Simulation summary

Formula & Case & Theory & Remark & Si 2p ΔBE due to the defect (initial state, single atom, r = 3.7 Å from the defect centre) [eV] & Si 2p ΔBE due to the defect (initial state, single atom, r = 3.8 Å from the defect centre) [eV] & Defect-induced initial-state Si 2p binding-energy shift for one atom 3.9 Å from the defect center (lower-valued of 2 site types at that distance) [eV] & Defect-induced chemical shift of the silicon 2p binding energy (initial state, one atom, higher-valued of 2 environments at 3.9 Å from the defect centre) [eV] & Defect-induced initial-state Si 2p binding-energy shift for one atom 4.0 Å from the defect center (lower-valued of 2 site types at that distance) [eV] & Defect-induced chemical shift of the silicon 2p binding energy (initial state, one atom, higher-valued of 2 environments at 4.0 Å from the defect centre) [eV] \\
\hline
SiO2 on Si(001) (model 3) & Si dangling bond (backed by three Si, a centre of the Pb family) with P in place of the Si (charge 0; 0.8 Å into the Si from the interface; nearest its centre are P at 0.0 Å, Si at 2.2 Å and Si at 2.3 Å) in a stack & PBEsol on HSE06 geometries & atoms' shifts narrowly missed their lab check; one small model of the interface & 0.01 & 0.05 & -0.05 & 0.05 & -0.03 & 0.07 \\